Computed values

hexafluoroacetylacetone (enol) adsorbed on bare wurtzite ZnO(10-10), 0.75 intact molecules per nm²
functional: r2SCAN+rVV10
remark: at best metastable, as a reacted form is lower in r2SCAN+rVV10
largest Δr(C–F) upon adsorption: 0.037 Å